FeNbCl6 (space group C2, monoclinic), element: Nb by PBEsol+U+V (U and V by linear response) → band gap by PBEsol+U+V 1.72 eV
sodium ferrite (space group C2, monoclinic), element: Fe by PBEsol+U+V (U and V by linear response) → band gap by PBEsol+U+V 3.12 eV
LaMoO3 (space group Pnma, orthorhombic), element: Mo by PBEsol+U+V (U and V by linear response) → band gap by PBEsol+U+V 2.89 eV
MnFe2O3(OH)3 (space group Pmn21), element: Mn by PBEsol+U+V (U and V by linear response) → band gap by PBEsol+U+V 1.84 eV
FeVF6 (space group P2_1/c, monoclinic), element: V by PBEsol+U+V (U and V by linear response) → band gap by PBEsol+U+V 3.00 eV
Rb2MnPdF6 (space group P4/mmm, tetragonal), element: Pd by PBEsol+U+V (U and V by linear response) → band gap by PBEsol+U+V 3.47 eV
CrO(OH) (space group R3m) by PBEsol+U+V (U and V by linear response) → band gap by PBEsol+U+V 4.51 eV; vs expt.: CrO(OH) (phase not stated): optical gap = 3.0 eV (n-type inner layer of passive film on Cr, pH 8.5 buffer, photocurrent spectroscopy)
PdRuF6 (space group R-3), element: Ru by PBEsol+U+V (U and V by linear response) → band gap by PBEsol+U+V 2.76 eV
Sr2CoO3Cl (space group I4mm, tetragonal), element: Co by PBEsol+U+V (U and V by linear response) → band gap by PBEsol+U+V 2.70 eV